formula	space group	functional	remark	result
Cs1 F6 K1 Pu1	P-31c, trigonal	r2SCAN+U	-	atomic volume 24.5 Å^3/atom
Ba9 Ge4 O1	I4/m, tetragonal	r²SCAN	-	Ba 5p orbital occupancy per atom 5.9; normalized first moment of the occupied Ba 5p projected density of states about the VBM -13.92 eV; Ge 4s orbital occupancy per atom 1.7; normalized first moment of the occupied Ge 4s projected density of states about the VBM -6.98 eV; Ge 4p orbital occupancy per atom 4.2; normalized first moment of the occupied Ge 4p projected density of states about the VBM -0.77 eV
Rb4LiZn3F12	Im-3m	r²SCAN	-	net magnetization 0.05 μB/atom
Al1 B6 Ba7 O18	R-3, rhombohedral	r²SCAN	-	partial DOS of Ba 5d states at EF per eV and Ba atom 0.048; partial DOS of Al 3p states at EF per eV and Al atom 0.007; partial DOS of B 2p states at EF per eV and B atom 0.004; partial DOS of O 2p states at EF per eV and O atom 0.62
In4 Sc1 Sr3	P4/mmm, tetragonal	r²SCAN	-	elastic constant C11 51.2 GPa; elastic constant C12 28.9 GPa; elastic constant C13 32.2 GPa; elastic constant C33 51.0 GPa; elastic constant C44 36.1 GPa; elastic constant C66 35.7 GPa
Hf3 Mn1 Ni12	P4/mmm, tetragonal	r²SCAN	-	partial DOS of Hf 5d states at EF per eV and Hf atom 0.12; partial DOS of Mn 3d states at EF per eV and Mn atom 0.24; partial DOS of Ni 3d states at EF per eV and Ni atom 0.26
Ac1 Cl6 Cs2 Tl1	P21/c, monoclinic	r2SCAN+rVV10	-	computed smallest same-k valence-to-conduction gap with SOC 4.37 eV
As1 Ge1 Te2	Pmmm, orthorhombic	r2SCAN+rVV10	-	ρλ along the worst axis 9.98 ×10⁻¹⁶ Ω m²
Fe2 I6 Li1	C2/c, monoclinic	r2SCAN+U+rVV10	-	net magnetization 0.00 μB/atom
Ca5MoN5	Pbcm	r²SCAN	-	B/G ratio 1.67; compressional wave velocity 6.87 km/s; shear wave velocity 3.97 km/s; average sound velocity 4.40 km/s; characteristic Debye temperature Θ 521 K; amorphous limit of the lattice thermal conductivity 1.3 W/(m K)
B1 Bi1 O9 Se3	P21/c, monoclinic	r²SCAN	-	nearest-neighbour B–O distance 1.45 angstrom; nearest-neighbour Se–O distance 1.64 angstrom; nearest-neighbour Bi–O distance 2.28 angstrom
Cu4Zn3Al	I4/mmm	r²SCAN	metallic, and in good metals electrons carry most of the heat	B/G ratio 2.86; compressional wave velocity 5.02 km/s; shear wave velocity 2.45 km/s; average sound velocity 2.75 km/s; characteristic Debye temperature Θ 353 K; amorphous limit of the lattice thermal conductivity 1.0 W/(m K)